Formula	Symmetry	System	Theory	Remark	E_vac − E_F [eV]
Au3Bi5Sb	P31m	(10-10) surface, 17.6 Å film	r2SCAN meta-GGA	-	4.12
SrNi2Si2N	I4/mmm	(100) surface, slab thickness = 9.5 Å	r2SCAN meta-GGA	-	3.53
Ti2TaAl9	C2/m	(100) surface, 6.8 Å film	optB88-vdW	-	4.37
Fe8Co2Si	C2/m	(100) surface, slab thickness = 6.9 Å	HISS	-	4.16
NbVMn2	-	thin film exposing the (110) face, t ≈ 10 Å, outermost Mn atoms replaced with Re	GGA-PBEsol	-	4.95
In5P3As2	R-3m	(11-20) surface, slab thickness = 5.8 Å	GGA-PBEsol	-	4.45
MnNi4Ge	C2/m	(100) surface, slab thickness = 11.2 Å	HSEsol	doubtful	4.02
WCrO4	Cmmm	(010) surface, slab thickness = 13.4 Å	HSE03	not the ground state; doubtful: this k-mesh is coarse for a metal	4.71
KNa2CrO4	I-42m	(100) surface, slab thickness = 11.5 Å	GGA-PBEsol	-	3.33
MoRh4Pt4	I4/mmm	(100) surface, slab thickness = 12.2 Å	GGA-PBEsol	-	5.18
Ni2AgAl3	P4/mmm	(110) surface, 10.2 Å film	r2SCAN meta-GGA	-	4.72
β-RbCO2	-	(010) surface, slab thickness = 22.6 Å	HSE06 hybrid DFT	doubtful	3.95
Ba2AgCu	R3m	(11-20) surface, 6.9 Å film	GGA-PBEsol	-	2.70
Ta2Ru3Al	P4/mmm	(110) surface, slab thickness = 8.8 Å	r²SCAN+rVV10	-	4.74
CaNbB4	P6/mmm	(11-20) surface, 9.3 Å film	HSE12s	-	3.62
La6CN2	P-1	(110) surface, 12.4 Å film	GGA-PBEsol	doubtful: the cells may differ in a second way, such as a distortion that only some of them made, so their differences needn't come from the stated change	2.58
ScZrRuIn	P4mm	(110) surface, slab thickness = 11.4 Å	HSE06 hybrid DFT	-	4.12
RhNi3Se8	P-3m1	sheet, 2 layers	DFT-LDA	-	5.52
Sc4PS4	I4/m	(110) surface, slab thickness = 11.5 Å	HSE06 hybrid DFT	-	3.46
BaPdIn	C2/m	(010) surface, slab thickness = 9.5 Å	r²SCAN+SOC	-	3.08
Sr4RhAg2	C2/m	(110) surface, slab thickness = 13.2 Å	r²SCAN+rVV10	-	2.67
Ti4Ni2P3	Amm2	(010) surface, 5.4 Å film	r2SCAN meta-GGA	-	3.70
CoGa3	P42/mnm	(100) surface, slab thickness = 9.3 Å	MS2	-	4.44
Y4N3	I4/mmm	(100) surface, slab thickness = 4.9 Å	r2SCAN meta-GGA	-	2.37
Mg2CuAl	P4mm	(110) surface, slab thickness = 8.5 Å	WC	-	3.92
Y2Rh2Zn	Immm	(100) surface, slab thickness = 10.2 Å	r²SCAN+D3(BJ)	-	3.44
IrRhZn4Si2	-	thin film exposing the (11-20) face, t ≈ 8 Å, outermost Ir atoms replaced with Co	r2SCAN meta-GGA	-	4.87
Co2Pt6Ni	Fmmm	(010) surface, 11.2 Å film	r2SCAN meta-GGA	-	5.35
PdAg2	Pnma	(001) surface, 9.1 Å film	r2SCAN meta-GGA	doubtful	4.49
Ti2InN	R-3m	(11-20) surface, slab thickness = 4.6 Å	r²SCAN+SOC	-	3.77
TiPdGe	P63mc	(11-20) surface, slab thickness = 8.4 Å	DFT-LDA	-	4.64
PtAg2Cu4	R3m	(11-20) surface, slab thickness = 6.8 Å	r2SCAN meta-GGA	-	4.35